First-principles data

amorphous In-La oxide (In:La = 5:1) was studied in HISS (remark: a learned potential made the glass; not checked against measurements; larger cells give narrower gaps), where its computed E$_{g}$ with tail states equals 3.32 eV.